Task: estimate the DFT (LDA) result for hexagonal thallium [P6_3/mmc].
Answer: resistivity–mean free path product in the basal plane 13.68 10⁻¹⁶ Ω m² and ρλ figure of merit for c-axis transport 9.118 10⁻¹⁶ Ω m²

Q: What does RPBE give for monoclinic AlScO3 [C2/m] (remark: without LO-TO splitting)?
A: The maximum zone-center phonon frequency (no LO-TO splitting) is 748 cm⁻¹.

Task: estimate the DFT-PBEsol result for Heusler LiAg2Sn [Fm-3m].
Answer: E_f -0.25 eV/atom

Q: What does PET-OMat-S (machine-learned potential) give for trigonal Ni5CuSn6 [P-3m1] (remark: without LO-TO splitting)?
A: The maximum zone-center phonon frequency (no LO-TO splitting) is 250 cm⁻¹.

Task: estimate the PET-OMat-S (machine-learned potential) result for In3AlSb3As [Pm].
Answer: softest optical mode frequency at q = 0 (negative if unstable) 25.00 cm⁻¹

Task: estimate the PBE+U result for rhombohedral NaV7O12 [R-3].
Answer: average volume per atom 10.6 A^3/atom

Q: What does DFT-r2SCAN give for orthorhombic Hf4CN2 [Cmme]?
A: The E_f is -1.47 eV/atom.

Task: estimate the DFT-PBEsol result for cubic Na2PtH6 [Fm-3m].
Answer: compression modulus 25 GPa

Task: estimate the MEAM (force field) result for orthorhombic Mn2FeCo [Pmm2].
Answer: softest optical mode frequency at q = 0 (negative if unstable) 111.8 cm⁻¹

Q: What does MS2 give for cubic RuNi2Ge [Fm-3m] (on the lattice of RuNi2Cd)?
A: The density of electronic states g(E) within roughly 0.2 eV on either side of the Fermi level is 1.114 states/eV per atom, the Fermi-surface average of v_F is 2.890 10⁵ m/s, the spin polarisation in the vicinity of the Fermi level is -36.36 % and the largest single-site spin moment (m_max) is 1.308 Bohr magnetons.

Q: What does WC give for hexagonal SnSiC2 [P6_3mc] (-1% uniaxial strain along [0001]) (remark: doubtful: it includes the strain energy of another functional's geometry)?
A: The total energy per atom referenced to zero strain is 1.358 meV atom⁻¹.

Q: What does DFT-PBEsol give for monoclinic NiAg4 [C2/m]?
A: The E_f is 0.14 eV/atom.